DFT results

## ThRu3Si2 [P6/mmm]
r²SCAN results
electric field gradient V_zz at Th: 44.6 ×10²¹ V/m²
thorium electric field gradient (EFG) asymmetry parameter: 0.00
magnitude of the Th quadrupole coupling constant: 3351 MHz
highest-frequency Th NQR line: 1005 MHz
electric field gradient V_zz at Ru: 7.95 ×10²¹ V/m²
ruthenium electric field gradient (EFG) asymmetry parameter: 0.14

## monoclinic CaAgAu [No. 12]
r²SCAN results
calculated bandgap: 0.00 eV

## cubic SrYMgIn [No. 216]
r²SCAN results
mean Sr Bader volume: 20.9 Å³
mean Y Bader volume: 23.3 Å³
mean Mg Bader volume: 28.8 Å³
mean In Bader volume: 47.2 Å³

## SrLaAgTe3 [P21/m]
r2SCAN+rVV10 results
silver 4d occupation number per atom: 9.9
normalized first moment of the occupied Ag 4d projected density of states about the VBM: -4.05 eV
lanthanum 5d occupation number per atom: 1.9
lanthanum 4f occupation number per atom: 0.2
normalized first moment of the occupied La 4f projected density of states about the VBM: -1.25 eV
tellurium 5s occupation number per atom: 1.8